First-principles data

Co_{Ti} in rutile (TiO2) was studied in HSE, where its nearest-neighbour Co–O distance, charge state -3 equals 2.05 Å and its Co off-site displacement, q = -3 equals 0.00 Å.
Within r2SCAN molecular dynamics, the recoil ejection of Mo from the surface of surface obtained by adding 1.2 H atoms per nm² to bare Mo(110) (Mo launched straight out along the surface normal, 10×Mo-Mo + 1×Mo-H bonds, 1.11 Å under the highest atom, A = 0.84 nm², T = 0 K) (remark: not checked against measurements) is found to have an estimated residual outward kinetic energy of Mo after escape, for a recoil energy of 7.981 eV of 0.32 eV and an estimated residual outward kinetic energy of Mo after escape, for a recoil energy of 10.63 eV of 3.01 eV.
One Ar atom in Si-rich hydrogenated amorphous silicon nitride (a-SiN:H, 13 at.% H, Si52N56H16 supercell) (at one cell's bottleneck, in a ring of 6 Si and 4 N atoms, centred 1.04 Å from the nearest atom of the undisturbed glass, closest contact Ar to Si 2.35 Å) was studied in transition-state theory on r2SCAN+rVV10 (remark: not checked against measurements; the glass is a bond-switching model; bonds of the glass change; uncertain by an order of magnitude or more; a real film may be far more permeable), where its log10 P at 25 °C for that cell (dilute-gas permeability P in mol/(m·s·Pa)) equals -140.2, its log10 P at 200 °C for that cell (dilute-gas permeability P in mol/(m·s·Pa)) equals -93.6 and its log10 P at 400 °C for that cell (dilute-gas permeability P in mol/(m·s·Pa)) equals -70.0.
Within LAK on r2SCAN geometries, a Ga atom (bonded to 4 O; 2.43 Å from the defect) at interstitial H (charge +1; as a hydroxyl; nearest metals Zn at 2.2 Å, Zn at 2.4 Å, Ga at 2.4 Å, In at 2.7 Å and Zn at 2.8 Å) in amorphous 1:3:6 indium-gallium-zinc oxide (remark: such values missed their lab check; a learned potential made the glass) is found to have a quadrupole interaction constant C_Q of the ⁷¹Ga nucleus of 9.4 MHz.
Within RPBE on r2SCAN geometries, Mg solute in cubic HfN (hafnium nitride) (#225) (chemical potentials bounded by the elemental phases or spontaneous vacancy formation, competing compounds not considered) (remark: not checked against measurements) is found to have a Hf-rich equilibrium activation enthalpy of interstitial diffusion, with its most stable site as the zero of energy of 10.86 eV and a N-rich equilibrium activation enthalpy of interstitial diffusion, with its most stable site as the zero of energy of 11.62 eV.
Within PW6B95-D3(BJ)//ωB97X-D3(BJ), the RC for the gas-phase protolysis AlH(CH3)2 + CH3C(O)OH → AlH(CH3C(O)O)(CH3) + CH4 (S = 0) (remark: not checked against measurements) is found to have a ΔH(298 K) relative to separated reactants of -90.3 kJ mol⁻¹.
Within HSE, the Cu_{i}–La_{Al} pair in α-Al2O3 (charge 0, spin 1/2, about C1 symmetry, nucleus: Al with 5 O at 1.81 to 1.99 Å and 1 Cu at 2.17 Å, 2.17 Å from the atom with the most spin) (remark: this charge is never the stable one; the isotropic part lacks core polarization) is found to have an aluminum-27 A-tensor principal value closest to zero of 523 MHz, an intermediate-magnitude principal component of A(²⁷Al) of 523 MHz and a largest-magnitude principal component of A(²⁷Al) of 601 MHz.
The V_{Y}–Si_{Y} pair in cubic Y2O3 (#206) (charge -1, spin 1/2, on the Y site with 6 O at a mean 2.28 Å and the Y site with 6 O at a mean 2.28 Å, about C1 symmetry, nucleus: O with 2 Y at 2.19 to 2.21 Å, with the most spin) was studied in HSE (remark: this charge is never the stable one), where its PAW-sphere p spin population of the atom equals 0.704 electrons.